Calculated properties

Calculations on Na2MnNiF7 (Imma) with PBE+U yield a volume of 13 A^3/atom.